When MgZnS2 (space group P-4m2) is calculated with PET-OMAD-S+D3(BJ) (machine-learned potential), the energy relative to the R3m phase is -4.22 meV/atom.
We ran r2SCAN+rVV10 on monoclinic InSe (space group C2/m) (remark: doubtful: it includes the strain energy of another functional's geometry) and found that its energy relative to the R3m phase is 15.19 meV/atom.
When AlSe (space group C2/m, No. 12) is calculated with rev-vdW-DF2, the energy relative to the R3m phase is 53.92 meV/atom.